At the r2SCAN ΔSCF level, Sr_Zr–N_O in m-zirconia (charge -1, on the O site with 3 Zr at 2.05 to 2.16 Å, atom: Sr with 6 O at 2.29 to 2.64 Å and 1 N at 2.68 Å, part of the defect) (remark: such values missed their lab check, which had only other elements) shows a Sr 3d core-level binding energy shift relative to substitutional Sr on the Zr site in charge state -2 of 1.25 eV, an initial-state contribution to the Sr 3d core-level shift relative to substitutional Sr on the Zr site in charge state -2 of 1.23 eV and a final-state contribution to the Sr 3d core-level shift relative to Sr on the Zr site in charge state -2 of 0.02 eV.
At the HSE06 ΔSCF on r2SCAN geometries level, Sr_Hf–Si_Hf in ordered Hf0.5Zr0.5O2 (#7) (polar orthorhombic phase, Hf and Zr in alternate (001) planes, charge -2, atom: Sr with 8 O at 2.35 to 3.02 Å, part of the defect) (remark: such values missed their lab check, which had only other elements) shows a Sr 3d core-level binding energy shift relative to substitutional Sr on the Hf site in charge state -2 of 0.60 eV.
At the PBEsol ΔSCF on r2SCAN geometries level, Sr_La–Sr_La in rhombohedral lanthanum aluminate (#167) (charge 0, atom: Sr with 12 O at 2.37 to 3.07 Å, part of the defect) (remark: such values missed their lab check, which had only other elements) shows a Sr 3d core-level binding energy shift relative to substitutional Sr on the La site in charge state -1 of -0.13 eV.